{"formula": "Y5Si3 on 4H-SiC(0001)", "xc": "DFT-r2SCAN", "areal energy density of the interface [J/m²]": 1.47}
{"formula": "CuZn on Ge(001)", "xc": "DFT-r2SCAN", "areal energy density of the interface [J/m²]": 1.00}
{"formula": "PtSn2 on Si(001)", "xc": "DFT-r2SCAN", "areal energy density of the interface [J/m²]": 0.57}
{"formula": "ScIr2 on GaP(110)", "xc": "DFT-r2SCAN", "areal energy density of the interface [J/m²]": 0.22}
{"formula": "TiB on ZnTe(001)", "xc": "DFT-r2SCAN", "areal energy density of the interface [J/m²]": 1.29}
{"formula": "Tm on ZnS(110)", "xc": "DFT-r2SCAN", "areal energy density of the interface [J/m²]": -2.99}
{"formula": "Zr3Au on CdZnTe2(110)", "xc": "DFT-r2SCAN", "areal energy density of the interface [J/m²]": 0.15}
{"formula": "Ag/Ru interface", "xc": "DFT-r2SCAN", "excess energy per unit interface area [J/m²]": 1.353, "work of separation W_sep [J/m²]": 2.404}
{"formula": "WGe2 on Ga2AsSb(110)", "xc": "DFT-r2SCAN", "areal energy density of the interface [J/m²]": 1.14}
{"formula": "ScSb on O-terminated diamond(001)", "xc": "DFT-r2SCAN", "areal energy density of the interface [J/m²]": -3.38}
{"formula": "Hf on InAlP2(001)", "xc": "DFT-r2SCAN", "areal energy density of the interface [J/m²]": -1.32}
{"formula": "YAs on SiGe(110)", "xc": "DFT-r2SCAN", "areal energy density of the interface [J/m²]": 1.04}
{"formula": "Y2C on 3C-SiC(110)", "xc": "DFT-r2SCAN", "areal energy density of the interface [J/m²]": 1.19}
{"formula": "Zr5Ge3 on F-terminated diamond(111)", "xc": "DFT-r2SCAN", "areal energy density of the interface [J/m²]": -3.97}
{"formula": "ScIr on GaAs(001)", "xc": "DFT-r2SCAN", "areal energy density of the interface [J/m²]": 0.38}
{"formula": "YSn3 on ZnO(000-1)", "xc": "DFT-r2SCAN", "areal energy density of the interface [J/m²]": -1.58}
{"formula": "Ti5Ge3 on O-terminated diamond(001)", "xc": "DFT-r2SCAN", "areal energy density of the interface [J/m²]": -4.92}
{"formula": "TaSi2 on CdS(000-1)", "xc": "DFT-r2SCAN", "areal energy density of the interface [J/m²]": 1.59}
{"formula": "TaGe2 on CdS(000-1)", "xc": "DFT-r2SCAN", "areal energy density of the interface [J/m²]": 1.09}
{"formula": "HfPd3 on ZnSe(001)", "xc": "DFT-r2SCAN", "areal energy density of the interface [J/m²]": 1.04}
{"formula": "Pd3Sn on diamond(001)", "xc": "DFT-r2SCAN", "areal energy density of the interface [J/m²]": 4.85}
{"formula": "TiGa3 on Ge(001)", "xc": "DFT-r2SCAN", "areal energy density of the interface [J/m²]": 0.89}
{"formula": "PdSn on 3C-SiC(001)", "xc": "DFT-r2SCAN", "areal energy density of the interface [J/m²]": 1.61}
{"formula": "LaGa2 on O-terminated diamond(110)", "xc": "DFT-r2SCAN", "areal energy density of the interface [J/m²]": -1.30}
{"formula": "Y5Si3 on Si(001), with Sr segregated at the interface", "xc": "DFT-r2SCAN", "areal energy density of the interface [J/m²]": 0.19}
{"formula": "CuGa2 on 3C-SiC(001)", "xc": "DFT-r2SCAN", "areal energy density of the interface [J/m²]": 1.90}
{"formula": "PdH on GaN(10-10)", "xc": "DFT-r2SCAN", "areal energy density of the interface [J/m²]": 0.85}
{"formula": "NbPt2 on O-terminated diamond(001)", "xc": "DFT-r2SCAN", "areal energy density of the interface [J/m²]": -2.61}
{"formula": "PtBi on GaN(10-10)", "xc": "DFT-r2SCAN", "areal energy density of the interface [J/m²]": 1.44}
{"formula": "TaSi2 on CdSe(000-1)", "xc": "DFT-r2SCAN", "areal energy density of the interface [J/m²]": 1.57}
{"formula": "CoSi2 on Ge(001)", "xc": "DFT-r2SCAN", "areal energy density of the interface [J/m²]": 1.49}
{"formula": "ZrRu on Ge(001)", "xc": "DFT-r2SCAN", "areal energy density of the interface [J/m²]": 0.80}